Calculated properties

When AsGaTeZn (No. 164) is calculated with r²SCAN+rVV10, the shear modulus is 12 GPa and the Young's modulus is 32 GPa. When AgBaLaTe3 (No. 63) is calculated with r²SCAN+rVV10, the shear modulus is 15 GPa and the Young's modulus is 39 GPa. We ran r²SCAN on ZrReSi (P-62m) and found that its shear modulus is 139 GPa and its Young's modulus is 345 GPa. We ran r²SCAN on Al6C7CoNb14 (No. 176) and found that its shear modulus is 112 GPa and its Young's modulus is 279 GPa. When alpha-Cr2O3 is calculated with r²SCAN, the shear modulus is 118 GPa and the Young's modulus is 304 GPa. Experiment gives Cr2O3 (R-3c) a shear modulus of 123.2 GPa (α-Al2O3 type (trigonal), single crystal, 293 K, Hill average, ultrasonic pulse) and a Young's modulus of 283 GPa (bulk oxide). When Al4FeMn (No. 123) is calculated with r²SCAN, the shear modulus is 91 GPa and the Young's modulus is 216 GPa. When B7C4N7 (No. 9) is calculated with r²SCAN, the shear modulus is 96 GPa and the Young's modulus is 231 GPa. We ran r²SCAN on Al7CuZr4 (No. 10) and found that its shear modulus is 103 GPa and its Young's modulus is 243 GPa. When Pt8Ru (No. 129) is calculated with r²SCAN, the shear modulus is 68 GPa and the Young's modulus is 189 GPa. We ran r²SCAN+rVV10 on VO2F (P212121) and found that its shear modulus is 29 GPa and its Young's modulus is 71 GPa. When Si5As3H (P-3m1) is calculated with r²SCAN, the shear modulus is 18 GPa and the Young's modulus is 44 GPa. When MgNSbTh (No. 166) is calculated with r²SCAN, the shear modulus is 44 GPa and the Young's modulus is 111 GPa. We ran r²SCAN on La2Ni4ScTh (No. 25) and found that its shear modulus is 21 GPa and its Young's modulus is 56 GPa. When YbAl2Se4 (Cccm) is calculated with r²SCAN+rVV10, the shear modulus is 25 GPa and the Young's modulus is 62 GPa. We ran r²SCAN+U on perovskite HgO3Ti (No. 167) and found that its shear modulus is 88 GPa and its Young's modulus is 230 GPa. When Hf8In4N5 (R-3m) is calculated with r²SCAN, the shear modulus is 89 GPa and the Young's modulus is 225 GPa. We ran PBEsol on NSr3Te (No. 221) and found that its shear modulus is 28 GPa and its Young's modulus is 69 GPa. We ran r²SCAN on Hg3N7Nb3Ta12 (No. 162) and found that its shear modulus is 112 GPa and its Young's modulus is 291 GPa. We ran r²SCAN on AuNSc3Zn2 (No. 227) and found that its shear modulus is 64 GPa and its Young's modulus is 162 GPa. When MgO4W (No. 12) is calculated with r²SCAN, the shear modulus is 28 GPa and the Young's modulus is 76 GPa. When C4HfNb2Ti (No. 10) is calculated with r²SCAN, the shear modulus is 208 GPa and the Young's modulus is 500 GPa. We ran r²SCAN on CdPd2Sc (No. 225) and found that its shear modulus is 25.4 GPa and its Young's modulus is 71.4 GPa. When KZr2N3 (I4/mmm) is calculated with PBEsol, the shear modulus is 56 GPa and the Young's modulus is 149 GPa. When BiGa2Sb (No. 122) is calculated with r²SCAN+rVV10, the shear modulus is 30 GPa and the Young's modulus is 75 GPa. When HoNb4Se8 (No. 194) is calculated with r²SCAN+rVV10, the shear modulus is 43 GPa and the Young's modulus is 107 GPa. We ran r²SCAN on Li8Sr3Ca3Si4N12 (P2) and found that its shear modulus is 71 GPa and its Young's modulus is 173 GPa. We ran r²SCAN+rVV10 on Ge3LiP3 (No. 83) and found that its shear modulus is 18 GPa and its Young's modulus is 45 GPa. When As5In3O12 (No. 217) is calculated with r²SCAN, the shear modulus is 38 GPa and the Young's modulus is 98 GPa. When C3InTi4 (No. 194) is calculated with r²SCAN, the shear modulus is 135 GPa and the Young's modulus is 323 GPa. When GeSnTe2 (No. 160) is calculated with r²SCAN+rVV10, the shear modulus is 24 GPa and the Young's modulus is 58 GPa.